First-principles data

crystal & system & method & remark & Rice-Wang embrittlement energy per solute atom, signed negative for embrittlers and positive for cohesion enhancers, solute at its lowest-energy site on either fracture surface [eV] \\
\hline
O solute at the (11$\bar{2}$2)[1$\bar{1}$00] symmetrical tilt grain boundary in hcp Ru & one segregated atom for every 0.95 nm² of boundary & PBEsol & only its sign in r2SCAN was checked against measurements & -3.77 \\